compound, symmetry, system, theory, remark, result
bixbyite In₂O₃, Ia3̄, "copper-for-indium substitution, charge state 0, S = 1, In site with 6 O neighbors at 2.18 Å on average, approximate S₆ symmetry", DD-PBE0 on HSE06 geometries, -, net spin on all the Cu atoms 1.02 electrons; net spin on all the In atoms -0.01 electrons; net spin on all the O atoms 0.99 electrons
tetragonal SrTiO₃, I4/mcm, "copper-for-titanium substitution, defect charge -2, electron spin 1/2, point symmetry ~C1", HSE06 hybrid DFT, some of the distortion may be the host's own, net spin on all the Cu atoms 0.79 electrons; net spin on all the O atoms 0.18 electrons; net spin on all the Sr atoms 0.00 electrons; net spin on all the Ti atoms 0.03 electrons
GaN, -, "copper-for-gallium substitution, q = +1, S = 3/2, approximately C_3v symmetry", DD-PBE0 on HSE06 geometries, -, net spin on all the Cu atoms 0.84 electrons; net spin on all the Ga atoms 0.01 electrons; net spin on all the N atoms 2.15 electrons
monoclinic HfO₂, P2₁/c, "copper interstitial, q = +2, S = 1/2, approximately Ci symmetry", DD-PBE0 on HSE06 geometries, -, net spin on all the Cu atoms 0.62 electrons; net spin on all the Hf atoms -0.01 electrons; net spin on all the O atoms 0.39 electrons
β-Ga2O3, C2/m, "Cu on Ga's site, charge +1, spin 3/2, on the Ga site with 6 O at a mean 2.00 Å, about Cs symmetry", PBEsol on HSE06 geometries, not a gapped ground state in this method, net spin on all the Cu atoms 0.94 electrons; net spin on all the Ga atoms 0.01 electrons; net spin on all the O atoms 2.05 electrons
rutile (TiO₂), -, "copper-for-titanium substitution, -2 charge state, S = 1/2, approximate C2h symmetry", HSE06 hybrid DFT, -, net spin on all the Cu atoms 0.78 electrons; net spin on all the O atoms 0.22 electrons; net spin on all the Ti atoms 0.00 electrons
monoclinic ZrO₂, P2₁/c, "copper-for-zirconium substitution, defect charge -2, electron spin 1/2, point symmetry ~C1", r2SCAN on HSE06 geometries, -, net spin on all the Cu atoms 0.67 electrons; net spin on all the O atoms 0.32 electrons; net spin on all the Zr atoms 0.02 electrons
α-quartz SiO₂, -, "nitrogen-for-oxygen substitution neighboring the copper interstitial, defect charge +1, electron spin 1/2, point symmetry ~C1", DD-PBE0 on HSE06 geometries, -, net spin on all the Cu atoms 0.80 electrons; net spin on all the N atoms 0.11 electrons; net spin on all the O atoms 0.09 electrons; net spin on all the Si atoms 0.01 electrons
Si, -, "substitutional copper dopant, spin-1/2 center with charge -2, near-Cs symmetry", PBEsol on HSE06 geometries, -, net spin on all the Cu atoms 0.18 electrons; net spin on all the Si atoms 0.82 electrons
ZnO, -, "copper-for-zinc substitution neighboring the zinc vacancy, net charge +1, spin quantum number 2, approx. C1 local symmetry", DD-PBE0 on HSE06 geometries, the ground state is unsure; sensitive to the k-mesh, net spin on all the Cu atoms 0.98 electrons; net spin on all the O atoms 2.95 electrons; net spin on all the Zn atoms 0.07 electrons
HfZrO₄, Pc, "copper-for-hafnium substitution, polar orthorhombic polymorph, (001) planes occupied alternately by hafnium and zirconium, defect with net charge 0, electron spin 3/2 and symmetry close to C1", PBEsol on HSE06 geometries, "a lower, rearranged state exists", net spin on all the Cu atoms 0.89 electrons; net spin on all the Hf atoms 0.00 electrons; net spin on all the O atoms 2.11 electrons; net spin on all the Zr atoms 0.00 electrons